- a-SiO₂ with a surface OH coverage of 4.1 per nm², reaction O-[C3H9Si]* + Ru(dmpd)2 → O-Ru(dmpd)* + [C3H9Si]dmpd (Ru(dmpd)2 = bis(2,4-dimethylpentadienyl)ruthenium) at a full inhibitor layer of (dimethylamino)trimethylsilane (bound by SiMe3(NMe2) + H* → SiC3H9* + C2H7N; 2.8 per nm²), 1.45 nm² surface unit cell: ωB97M-V//r2SCAN+rVV10 (remark: not checked against measurements; from a constrained structure, not a true saddle; one patch of a glass that a learned potential made; the slab has a lower form) ΔETS (vs. separated reactants) 3.86 eV, energy barrier with respect to the adsorbed state 4.56 eV